{"compound": "BaSrAgBi", "space_group": "F-43m", "system": "(110) surface, 11.5 Å film", "method": "r2SCAN", "ionization energy [eV]": 2.9}
{"compound": "Mg2HfZn3", "space_group": "P4/mmm", "system": "(101) surface, 12.0 Å film", "method": "r2SCAN", "WF [eV]": 4.0}
{"compound": "MgLaAg", "space_group": "P-62m", "method": "BEEF-vdW", "calculated band-gap energy [eV]": 0.0}
{"compound": "Sr2FeAs2O6", "space_group": "C2/m", "system": "neutral native O interstitial (O_i), 33 atoms/cell", "method": "PBEsol", "total spin magnetic moment of the cell [μ_B]": 12, "maximum site-projected spin moment [μ_B]": 3.432}
{"compound": "Ru4Ag2CuNi5", "space_group": "Cm", "method": "PBEsol", "ΔEf [eV/atom]": 0.4}
{"compound": "SrAuSi", "space_group": "P-3m1", "system": "Ca-for-Sr substitution (Ca_Sr), 1 in every 18 substituted", "method": "r2SCAN+SOC", "D(E) averaged from about 0.4 eV below to about 0.4 eV above EF [states/eV per atom]": 0.533}
{"compound": "Ag3In", "space_group": "I4/mmm", "system": "(100) face, 6.2 Å thick layer", "method": "optB88-vdW", "D(E) averaged from about 0.2 eV below to about 0.2 eV above EF [states/eV per atom]": 0.297}
{"compound": "CuZn8", "space_group": "I4/mmm", "system": "Mg substituting for Zn (next to 2 Cu and 10 Zn), 1 in 24", "method": "r2SCAN", "ΔE_sub [eV]": -0.1}
{"compound": "SnGeTe3", "space_group": "P-31m", "system": "neutral Sn vacancy (V_Sn), relative to the pure elements, supercell of 30 atoms", "method": "MACE-MPA-0 (machine-learned potential)", "remark": "doubtful: it includes the strain energy of another functional's geometry", "defect formation enthalpy ΔHf [eV]": 1.6}
{"compound": "Sc6Al2CN", "space_group": "I4/mmm", "system": "Ge substituting for Al, 1 in 6", "method": "LDA", "D(E) averaged from about 0.4 eV below to about 0.4 eV above EF [states/eV per atom]": 0.387}
{"compound": "Sn3Ge6Si", "space_group": "Cm", "system": "Al-for-Ge substitution (Al_Ge) (site 2 of 6), 1 in every 18 substituted", "method": "TPSS", "remark": "doubtful: it includes the strain energy of another functional's geometry", "ΔE_sub [eV]": 0.1}
{"compound": "V2MoCr", "space_group": "P4/mmm", "system": "(110) surface, 4.2 Å film", "method": "r2SCAN+rVV10", "calculated band-gap energy [eV]": 0.0}
{"compound": "KNaZn3O4", "space_group": "Cm", "system": "neutral O vacancy (next to 1 Na and 3 Zn), 27-atom cell, from the pure elements", "method": "r2SCAN", "defect formation enthalpy ΔHf [eV]": 4.1}
{"compound": "rock-salt lead telluride", "system": "Re-for-Pb substitution (Re_Pb), doped with 6.25% rhenium", "method": "PBEsol", "remark": "doubtful: the moment doesn't fit the electron count, so bands are partly filled on this k-mesh", "total spin magnetic moment of the cell [μ_B]": 0.892, "maximum site-projected spin moment [μ_B]": 0.504}
{"compound": "TiTaW4", "space_group": "Cmmm", "system": "Sc-for-Ti substitution (Sc_Ti), 1 in every 6 substituted", "method": "r2SCAN+D3(BJ)", "D(E) averaged from about 0.4 eV below to about 0.4 eV above EF [states/eV per atom]": 0.696}
{"compound": "InSbSTe2", "space_group": "Pm", "method": "LDA", "remark": "doubtful: it includes the strain energy of another functional's geometry", "ΔEf [eV/atom]": -0.3}